Simulation summary

1. a-In-Zn-O (cation ratio In:Zn = 5:1), O atom (bonded to 3 In and 1 Zn at 2.12 to 2.35 Å), defect-free quenched configuration #3: LAK on r2SCAN geometries (remark: such values missed their lab check; a learned potential made the glass) quadrupole coupling C_Q of ¹⁷O 2.72 MHz
2. a-Ga-Zn-O (cation ratio Ga:Zn = 1:2), O atom (bonded to 1 Ga and 3 Zn; 3.68 Å from the defect) at interstitial H (charge -1; as a hydroxyl; nearest metals Zn at 2.3 Å, Zn at 2.4 Å, Zn at 2.6 Å, Zn at 2.7 Å and Ga at 3.0 Å): HSE06 on r2SCAN geometries (remark: such values missed their lab check; a learned potential made the glass; metals trap two of the electrons, and in HSE06 such forms are almost never as stable as charge +1; includes a lasting rearrangement of the glass) quadrupole coupling C_Q of ¹⁷O -3.23 MHz
3. amorphous mixed oxide of indium, gallium and zinc in the atomic proportions 2:1:3, O atom (bonded to 1 In, 1 Ga and 2 Zn; to 1 Ga and 2 Zn without the defect; 2.64 Å from the defect) at two interstitial H from a split H2 (charge 0; as one H on metal and a hydroxyl; the metals nearest to either H are Zn at 1.7 Å, Zn at 1.8 Å, Zn at 2.2 Å, In at 2.6 Å and In at 2.8 Å): HSE06 on r2SCAN geometries (remark: such values missed their lab check; a learned potential made the glass) quadrupole coupling C_Q of ¹⁷O -2.00 MHz
4. a-In-Ga-O (cation ratio In:Ga = 1:5), O atom (bonded to 1 In and 3 Ga at 1.87 to 2.19 Å), defect-free quenched configuration #8: r2SCAN with semicore states (remark: such values missed their lab check; a learned potential made the glass) quadrupole coupling C_Q of ¹⁷O -1.53 MHz
5. a-Ga-Zn-O (cation ratio Ga:Zn = 2:1), O atom (bonded to 2 Ga and 1 Zn at 1.80 to 1.95 Å), defect-free quenched configuration #4: r2SCAN with semicore states (remark: such values missed their lab check; a learned potential made the glass) quadrupole coupling C_Q of ¹⁷O 5.70 MHz
6. amorphous mixed oxide of indium, gallium and zinc in the atomic proportions 1:4:1, O atom (bonded to 2 In, 1 Ga and 1 Zn; 3.45 Å from the defect) at an O vacancy (charge 0; the missing O was bonded to 2 Ga and 1 Zn; nearest metals Ga at 1.5 Å, Ga at 1.6 Å, Zn at 2.2 Å, Zn at 3.6 Å and Zn at 3.6 Å): LAK on r2SCAN geometries (remark: such values missed their lab check; a learned potential made the glass) quadrupole coupling C_Q of ¹⁷O 3.04 MHz
7. amorphous Ga2O3, O atom (bonded to 3 Ga; 3.08 Å from the defect) at an O vacancy (charge +2; the missing O was bonded to 3 Ga; nearest metals Ga at 1.9 Å, Ga at 1.9 Å, Ga at 2.0 Å, Ga at 3.1 Å and Ga at 3.2 Å): HSE06 on r2SCAN geometries (remark: such values missed their lab check; a learned potential made the glass) quadrupole coupling C_Q of ¹⁷O 4.74 MHz
8. a-In-Zn-O (cation ratio In:Zn = 2:1), O atom (bonded to 3 In and 1 Zn at 2.08 to 2.24 Å), defect-free quenched configuration #5: LAK on r2SCAN geometries (remark: such values missed their lab check; a learned potential made the glass; the sign means little, as η is near 1) quadrupole coupling C_Q of ¹⁷O -1.95 MHz
9. a-Ga-Zn-O (cation ratio Ga:Zn = 1:5), O atom (bonded to 1 Ga and 3 Zn at 1.83 to 2.44 Å), defect-free quenched configuration #7: LAK on r2SCAN geometries (remark: such values missed their lab check; a learned potential made the glass) quadrupole coupling C_Q of ¹⁷O 3.23 MHz
10. amorphous mixed oxide of indium, gallium and zinc in the atomic proportions 2:3:1, O atom (bonded to 2 In and 1 Ga; 2.71 Å from the defect) at interstitial H (charge +1; as a hydroxyl; nearest metals Zn at 2.3 Å, Ga at 2.6 Å, In at 2.6 Å, In at 2.7 Å and Ga at 2.9 Å): HSE06 on r2SCAN geometries (remark: such values missed their lab check; a learned potential made the glass) quadrupole coupling C_Q of ¹⁷O 5.21 MHz
11. amorphous mixed oxide of indium, gallium and zinc in the atomic proportions 5:1:6, O atom (bonded to 1 In and 3 Zn; 2.94 Å from the defect) at an O vacancy with one H 3.7 Å away (charge -1; as H on metal; the missing O was bonded to 2 In and 2 Zn; the metals nearest to the vacant site are Zn at 1.8 Å, In at 2.0 Å, Zn at 2.3 Å, In at 2.7 Å and In at 3.4 Å): LAK on r2SCAN geometries (remark: such values missed their lab check; a learned potential made the glass; it may ionize in a larger cell; metals trap two of the electrons, and in HSE06 such forms are almost never as stable as charge +1) quadrupole coupling C_Q of ¹⁷O -1.91 MHz
12. amorphous mixed oxide of indium, gallium and zinc in the atomic proportions 1:2:1, O atom (bonded to 3 Ga; 3.02 Å from the defect) at an O vacancy (charge +2; the missing O was bonded to 1 In and 2 Ga; nearest metals Ga at 2.1 Å, Ga at 2.3 Å, In at 3.2 Å, In at 3.4 Å and Ga at 3.5 Å): LAK on r2SCAN geometries (remark: such values missed their lab check; a learned potential made the glass; the structure isn't a minimum in HSE06; includes a lasting rearrangement of the glass) quadrupole coupling C_Q of ¹⁷O 4.62 MHz
13. a-In-Ga-O (cation ratio In:Ga = 2:1), O atom (bonded to 1 In and 2 Ga; 2.93 Å from the defect) at an O vacancy holding two H (charge +2; as one H on metal and a hydroxyl; the missing O was bonded to 4 In; nearest metals In at 2.1 Å, In at 2.2 Å, In at 2.5 Å, In at 2.6 Å and Ga at 3.6 Å): r2SCAN (remark: such values missed their lab check; a learned potential made the glass) quadrupole coupling C_Q of ¹⁷O 5.64 MHz, field-gradient asymmetry η 0.22
14. amorphous mixed oxide of indium, gallium and zinc in the atomic proportions 3:1:2, O atom (bonded to 3 In and 1 Zn; 2.70 Å from the defect) at an O vacancy with one H 2.3 Å away (charge -1; as H on metal; the missing O was bonded to 3 In and 1 Ga; the metals nearest to the vacant site are Ga at 1.8 Å, In at 2.1 Å, In at 2.3 Å, In at 2.7 Å and Zn at 3.0 Å): HSE06 on r2SCAN geometries (remark: such values missed their lab check; a learned potential made the glass; the structure isn't a minimum in HSE06; it may ionize in a larger cell; metals trap two of the electrons, and in HSE06 such forms are almost never as stable as charge +1) quadrupole coupling C_Q of ¹⁷O 2.08 MHz
15. amorphous mixed oxide of indium, gallium and zinc in the atomic proportions 3:2:1, O atom (bonded to 4 In at 2.14 to 2.33 Å), defect-free quenched configuration #7: r2SCAN with semicore states (remark: such values missed their lab check; a learned potential made the glass) quadrupole coupling C_Q of ¹⁷O 2.13 MHz
16. amorphous In-Ga oxide (In:Ga = 1:2), O atom (neighbours Ga at 1.90 Å (which has 4 O), Ga at 2.02 Å (5 O), In at 2.04 Å (4 O); 3.97 Å from the defect) at an O vacancy (charge +2; the missing O was bonded to 3 Ga; nearest metals Ga at 2.1 Å, Ga at 2.4 Å, Ga at 2.5 Å, In at 3.2 Å and Ga at 3.3 Å): HSE06 on r2SCAN geometries (remark: such values missed their lab check; a learned potential made the glass) quadrupole coupling C_Q of ¹⁷O 6.38 MHz, field-gradient asymmetry η 0.17
17. amorphous In-Ga-Zn oxide (In:Ga:Zn = 2:1:1), O atom (bonded to 2 In and 2 Zn; 2.49 Å from the defect) at an O vacancy with one H 2.6 Å away (charge -1; as H on metal; the missing O was bonded to 1 In, 1 Ga and 2 Zn; the metals nearest to the vacant site are Ga at 1.6 Å, In at 1.7 Å, Zn at 2.2 Å, Zn at 2.3 Å and Zn at 3.6 Å): r2SCAN (remark: such values missed their lab check; a learned potential made the glass; metals trap two of the electrons, and in HSE06 such forms are almost never as stable as charge +1) quadrupole coupling C_Q of ¹⁷O 2.90 MHz, field-gradient asymmetry η 0.77
18. a-In-Zn-O (cation ratio In:Zn = 1:1), O atom (bonded to 3 In and 1 Zn; 3.11 Å from the defect) at an O vacancy with one H 2.2 Å away (charge -1; as H on metal; the missing O was bonded to 2 In and 1 Zn; the metals nearest to the vacant site are Zn at 1.7 Å, In at 1.7 Å, In at 1.9 Å, Zn at 3.1 Å and Zn at 3.5 Å): LAK on r2SCAN geometries (remark: such values missed their lab check; a learned potential made the glass; it may ionize in a larger cell; metals trap two of the electrons, and in HSE06 such forms are almost never as stable as charge +1) quadrupole coupling C_Q of ¹⁷O -1.88 MHz
19. amorphous mixed oxide of indium, gallium and zinc in the atomic proportions 4:1:1, O atom (bonded to 4 In; 3.30 Å from the defect) at an O vacancy holding one H (charge -1; as H on metal; the missing O was bonded to 4 In; nearest metals In at 1.9 Å, In at 1.9 Å, In at 2.2 Å, In at 2.7 Å and In at 3.9 Å): HSE06 on r2SCAN geometries (remark: such values missed their lab check; a learned potential made the glass; it may ionize in a larger cell; metals trap two of the electrons, and in HSE06 such forms are almost never as stable as charge +1) quadrupole coupling C_Q of ¹⁷O 2.45 MHz
20. amorphous mixed oxide of indium, gallium and zinc in the atomic proportions 1:1:2, O atom (bonded to 2 In and 2 Zn; 2.94 Å from the defect) at interstitial H (charge -1; as H on metal; nearest metals Zn at 1.6 Å, Ga at 1.7 Å, Ga at 3.5 Å, In at 3.5 Å and In at 3.6 Å): LAK on r2SCAN geometries (remark: such values missed their lab check; a learned potential made the glass; usually not the lowest form at this charge) quadrupole coupling C_Q of ¹⁷O 1.43 MHz
21. a-In-Zn-O (cation ratio In:Zn = 1:2), O atom (bonded to 2 In and 2 Zn; 3.30 Å from the defect) at an O vacancy (charge 0; the missing O was bonded to 1 In and 2 Zn; nearest metals Zn at 1.6 Å, Zn at 1.6 Å, In at 1.9 Å, Zn at 3.3 Å and Zn at 3.4 Å): LAK on r2SCAN geometries (remark: such values missed their lab check; a learned potential made the glass) quadrupole coupling C_Q of ¹⁷O -2.30 MHz
22. amorphous Ga-Zn oxide (Ga:Zn = 5:1), O atom (bonded to 3 Ga and 1 Zn; 2.83 Å from the defect) at an O vacancy with one H 2.1 Å away (charge -1; as H on metal; the missing O was bonded to 3 Ga; the metals nearest to the vacant site are Ga at 1.5 Å, Ga at 1.7 Å, Ga at 2.5 Å, Ga at 3.5 Å and Zn at 3.5 Å): HSE06 on r2SCAN geometries (remark: such values missed their lab check; a learned potential made the glass; metals trap two of the electrons) quadrupole coupling C_Q of ¹⁷O 3.51 MHz
23. low-density a-InGaZnO4 model with ρ = 5.24 g·cm⁻³, O atom (bonded to 1 In, 1 Ga and 1 Zn; 3.93 Å from the defect) at interstitial H (charge +1; as a hydroxyl; nearest metals Ga at 2.4 Å, Ga at 2.6 Å, In at 2.8 Å, In at 3.1 Å and Zn at 3.3 Å): LAK on r2SCAN geometries (remark: such values missed their lab check; a learned potential made the glass; includes a lasting rearrangement of the glass) quadrupole coupling C_Q of ¹⁷O 5.28 MHz
24. amorphous mixed oxide of indium, gallium and zinc in the atomic proportions 1:1:4, O atom (neighbours Ga at 1.96 Å (which has 4 O), Zn at 1.97 Å (4 O), Zn at 2.14 Å (4 O), Zn at 2.14 Å (4 O); 1.78 Å from the defect) at an O vacancy (charge +2; the missing O was bonded to 1 Ga and 3 Zn; nearest metals Ga at 1.8 Å, Zn at 2.0 Å, Zn at 2.3 Å, Zn at 2.5 Å and Ga at 2.9 Å): r2SCAN (remark: such values missed their lab check; a learned potential made the glass) quadrupole coupling C_Q of ¹⁷O -4.15 MHz, field-gradient asymmetry η 0.62
25. amorphous mixed oxide of indium, gallium and zinc in the atomic proportions 10:1:1, O atom (bonded to 4 In at 2.11 to 2.42 Å), defect-free quenched configuration #6: LAK on r2SCAN geometries (remark: such values missed their lab check; a learned potential made the glass) quadrupole coupling C_Q of ¹⁷O -2.14 MHz
26. a-In-Ga-O (cation ratio In:Ga = 1:1), O atom (bonded to 1 In and 2 Ga; 3.81 Å from the defect) at an O vacancy (charge +2; the missing O was bonded to 1 In and 2 Ga; nearest metals In at 2.2 Å, Ga at 2.4 Å, Ga at 2.8 Å, In at 2.9 Å and In at 3.4 Å): LAK on r2SCAN geometries (remark: such values missed their lab check; a learned potential made the glass; includes a lasting rearrangement of the glass) quadrupole coupling C_Q of ¹⁷O -4.62 MHz
27. amorphous In-Ga oxide (In:Ga = 3:1), O atom (bonded to 3 In; 2.82 Å from the defect) at an O vacancy holding one H (charge +1; as H on metal; the missing O was bonded to 4 In; nearest metals In at 2.0 Å, In at 2.2 Å, In at 2.4 Å, In at 2.6 Å and In at 3.3 Å): LAK on r2SCAN geometries (remark: such values missed their lab check; a learned potential made the glass) quadrupole coupling C_Q of ¹⁷O 4.95 MHz
28. a-Ga-Zn-O (cation ratio Ga:Zn = 1:1), O atom (bonded to 2 Ga and 1 Zn at 1.86 to 2.01 Å), defect-free quenched configuration #6: r2SCAN with semicore states (remark: such values missed their lab check; a learned potential made the glass) quadrupole coupling C_Q of ¹⁷O 4.81 MHz
29. a-In-Zn-O (cation ratio In:Zn = 1:3), O atom (bonded to 2 In and 2 Zn; 3.80 Å from the defect) at an O vacancy holding one H (charge -1; as H on metal; the missing O was bonded to 1 In and 3 Zn; nearest metals Zn at 1.9 Å, Zn at 2.0 Å, Zn at 2.1 Å, In at 2.2 Å and Zn at 3.1 Å): HSE06 on r2SCAN geometries (remark: such values missed their lab check; a learned potential made the glass; it may ionize in a larger cell; metals trap two of the electrons, and in HSE06 such forms are almost never as stable as charge +1) quadrupole coupling C_Q of ¹⁷O 3.64 MHz
30. amorphous In-Ga-Zn oxide (In:Ga:Zn = 1:3:2), O atom (bonded to 2 Ga and 1 Zn; 3.66 Å from the defect) at an O vacancy holding two H (charge +2; as one H on metal and a hydroxyl; the missing O was bonded to 2 Ga and 2 Zn; nearest metals Zn at 1.5 Å, Ga at 1.9 Å, Zn at 2.2 Å, Ga at 2.3 Å and Ga at 3.3 Å): LAK on r2SCAN geometries (remark: such values missed their lab check; a learned potential made the glass) quadrupole coupling C_Q of ¹⁷O 4.37 MHz
31. amorphous mixed oxide of indium, gallium and zinc in the atomic proportions 1:3:6, O atom (bonded to 2 In and 2 Zn; 2.40 Å from the defect) at an O vacancy holding one H (charge +1; as H on metal; the missing O was bonded to 1 Ga and 3 Zn; nearest metals Ga at 1.7 Å, Zn at 2.0 Å, Zn at 2.1 Å, Zn at 2.6 Å and Zn at 3.4 Å): r2SCAN (remark: such values missed their lab check; a learned potential made the glass) quadrupole coupling C_Q of ¹⁷O 1.40 MHz, field-gradient asymmetry η 0.57